Calculated properties

According to rev-vdW-DF2, NbO5V (P4/nmm, tetragonal) (+1.5% strain along [100], no Poisson relaxation) has a harmonic average of the effective mass of holes over crystal directions of 2.387 mₑ, an elastic strain energy of 1.490 meV/atom and a uniaxial tensile stress (negative in compression) of 2.836 GPa.
At the SevenNet-l3i5 (machine-learned potential) level, Hf2FeIr3 (Cmmm) (+1.5% uniaxial strain along [001], other dimensions held) shows an elastic strain energy of 3.989 meV/atom and a uniaxial tensile stress (negative in compression) of 5.239 GPa.
According to PET-OMat-S (machine-learned potential), AsB4P3 (I-42m, tetragonal) has a G_Hill of 139.6 GPa, a Hill-averaged Young's modulus of 315.7 GPa, a C11 of 296.2 GPa, a C12 of 66.58 GPa, a C13 of 65.37 GPa and a C33 of 295.2 GPa.
According to N12, cubic calcium metasilicate perovskite (Pm-3m, cubic) (P = 6 GPa) has a calculated electronic band gap of 4.85 eV.
According to rVV10, CrFe5Cu2 (I4/mmm) (remark: doubtful) has a magnetic moment of 0.81 μB per atom.
At the PBEsol level, Fe3Ir2Ni6Pd (Pmm2, orthorhombic) (biaxial ε∥ = +2.4%, (001) plane) shows a density of states within about 0.4 eV of the Fermi energy of 1.053 states/eV per atom, a spin polarization around the Fermi energy of -28.74 %, a largest on-site spin moment of 2.989 Bohr magnetons, an elastic strain energy of 11.58 meV/atom and a ⟨σ∥⟩ (tension positive) of 6.251 GPa.
According to MVS, KLiPTl (R3m, rhombohedral) has an average electron effective mass of 0.39 mₑ.
According to PBEsol, As2BiCd4K4Sb (I4mm, tetragonal) has an atomic volume of 29.4 Å³ per atom.